Computed values

Task: estimate the HSE06 hybrid DFT result for CaPd(BO3)2 (R-3).
Answer: electronic part of the relative permittivity (εel) 4.45, real part of the refractive index 2.11, Δn 0.421, below-gap reflectance 0.127 and electronic part of the polarisability (αel) 13.5 Å³ per formula unit

Q: What does HSE06 hybrid DFT give for β-B3H12Y?
A: The electronic part of the relative permittivity (εel) is 2.64, the real part of the refractive index is 1.62, the Δn is 0.000, the below-gap reflectance is 0.056 and the electronic part of the polarisability (αel) is 14.0 Å³ per formula unit.

Q: What does r2SCAN and HSE06 give for AgF6Zr (P-1)?
A: The electronic part of the relative permittivity (εel) is 2.43, the phonon contribution to the static permittivity is 6.37, the real part of the refractive index is 1.56, the Δn is 0.140, the below-gap reflectance is 0.048 and the electronic part of the polarisability (αel) is 9.55 Å³ per formula unit.

Task: estimate the r2SCAN and r2SCAN+rVV10 result for BaSr5Te6 (C2/m).
Answer: electronic part of the relative permittivity (εel) 5.38, phonon contribution to the static permittivity 5.06, real part of the refractive index 2.32, Δn 0.001, below-gap reflectance 0.158 and electronic part of the polarisability (αel) 64.7 Å³ per formula unit

Q: What does HSE06 hybrid DFT give for Ba2MgO6Te (Fm-3m)?
A: The electronic part of the relative permittivity (εel) is 3.61, the real part of the refractive index is 1.90, the Δn is 0.000, the below-gap reflectance is 0.096 and the electronic part of the polarisability (αel) is 15.0 Å³ per formula unit.

Q: What does HSE06 hybrid DFT give for Mn4Si7 (P-4c2)?
A: The electronic part of the relative permittivity (εel) is 26.6, the real part of the refractive index is 5.16, the Δn is 0.338, the below-gap reflectance is 0.456 and the electronic part of the polarisability (αel) is 27.4 Å³ per formula unit.

Task: estimate the HSE06 hybrid DFT result for Sr2BiFeO6 (P21/c).
Answer: electronic part of the relative permittivity (εel) 5.20, real part of the refractive index 2.28, Δn 0.047, below-gap reflectance 0.152 and electronic part of the polarisability (αel) 18.5 Å³ per formula unit

Q: What does r2SCAN meta-GGA give for AlP3Si (Pnma)?
A: The electronic part of the relative permittivity (εel) is 12.0, the phonon contribution to the static permittivity is 5.44, the real part of the refractive index is 3.46, the Δn is 0.121, the below-gap reflectance is 0.304 and the electronic part of the polarisability (αel) is 16.7 Å³ per formula unit.

Q: What does HSE06 hybrid DFT give for monoclinic ErLiO2?
A: The electronic part of the relative permittivity (εel) is 3.31, the real part of the refractive index is 1.82, the Δn is 0.025, the below-gap reflectance is 0.084 and the electronic part of the polarisability (αel) is 5.17 Å³ per formula unit.

Task: estimate the r2SCAN and PBEsol+U result for MnS5Sr2Zr (Cmc21).
Answer: electronic part of the relative permittivity (εel) 6.83, phonon contribution to the static permittivity 19.0, real part of the refractive index 2.61, Δn 0.280, below-gap reflectance 0.199 and electronic part of the polarisability (αel) 33.1 Å³ per formula unit

Task: estimate the HSE06 hybrid DFT result for Sr3Ga2P4 (C2/c).
Answer: electronic part of the relative permittivity (εel) 7.86, real part of the refractive index 2.80, Δn 0.186, below-gap reflectance 0.225 and electronic part of the polarisability (αel) 37.3 Å³ per formula unit

Task: estimate the HSE06 hybrid DFT result for CuAu-I AlAs2In.
Answer: electronic part of the relative permittivity (εel) 9.47, real part of the refractive index 3.08, Δn 0.005, below-gap reflectance 0.260 and electronic part of the polarisability (αel) 17.8 Å³ per formula unit

Task: estimate the r2SCAN meta-GGA result for chalcopyrite BeGeN2.
Answer: electronic part of the relative permittivity (εel) 4.93, phonon contribution to the static permittivity 4.19, real part of the refractive index 2.22, Δn 0.021, below-gap reflectance 0.143 and electronic part of the polarisability (αel) 4.98 Å³ per formula unit

Q: What does HSE06 hybrid DFT give for ZnSn2F6 (P21/c)?
A: The electronic part of the relative permittivity (εel) is 2.53, the real part of the refractive index is 1.59, the Δn is 0.030, the below-gap reflectance is 0.052 and the electronic part of the polarisability (αel) is 13.3 Å³ per formula unit.

Task: estimate the HSE06 hybrid DFT result for STe (P212121).
Answer: electronic part of the relative permittivity (εel) 7.67, real part of the refractive index 2.77, Δn 0.654, below-gap reflectance 0.220 and electronic part of the polarisability (αel) 10.6 Å³ per formula unit

Q: What does r2SCAN meta-GGA give for C2InLiN4 (Pbcn)?
A: The electronic part of the relative permittivity (εel) is 3.71, the phonon contribution to the static permittivity is 9.49, the real part of the refractive index is 1.93, the Δn is 0.565, the below-gap reflectance is 0.100 and the electronic part of the polarisability (αel) is 10.7 Å³ per formula unit.